DFT results

Rb₂Na₂ZrTe₄ in C222, orthorhombic was studied in r2SCAN+rVV10 shifted to the HSE06 gap, where its na(589 nm) equals 2.38, its refractive index for 589 nm light polarised parallel to the b-axis equals 2.49 and its refractive index nc at 589 nm equals 2.32.

TiAu4In in Pmmm was studied in r2SCAN, where its imaginary part of the interband dielectric function at 3 eV equals 18 and its imaginary part of the interband dielectric function at 5 eV equals 7.5.

Within r2SCAN, Pb3Ga3Ge2SbO14 in P321 is found to have a calculated Eg of 3.09 eV.

Hf3O3N2 in Cm was studied in r2SCAN, where its elastic modulus c44 equals 105 GPa, its elastic modulus c55 equals 89.1 GPa, its elastic modulus c66 equals 39.9 GPa, its elastic modulus c15 equals 4.6 GPa, its elastic modulus c25 equals -1.6 GPa and its elastic modulus c35 equals -6.6 GPa.

Within r2SCAN, Cu₂MgO₄ in I4₁/a, tetragonal is found to have a Vzz at the Cu nucleus of -9.51 ×10²¹ V/m², an asymmetry parameter of the electric field gradient at Cu of 0.32, a magnitude of e²qQ/h at the Cu site of 50.6 MHz, a highest zero-field quadrupole resonance frequency of the Cu nuclei of 25.7 MHz, a Vzz at the Mg nucleus of 0.87 ×10²¹ V/m² and an asymmetry parameter of the electric field gradient at Mg of 0.00.

Within r2SCAN, Sn-119 Moessbauer spectrometry of NiPd₂Sn₈ in P1̄, triclinic is found to have an average isomer shift relative to CaSnO₃ or SnO₂ of 2.39 mm/s.

Sr₄VMoO₈ in C2/m, monoclinic was studied in r2SCAN+U shifted to the HSE06 gap, where its refractive index at 589 nm at 45° to the c axis equals 1.72, its refractive index for 589 nm light polarised parallel to the b-axis equals 2.15 and its 589 nm refractive index along an indicatrix axis inclined at 45° to a equals 2.46.

Within r2SCAN, Mg₅PdIn₆ in Immm, orthorhombic is found to have a hyperbolic spectral bandwidth Δ(ħω) of 0.00 eV and an interband ε2 averaged over 800–2500 nm of 41.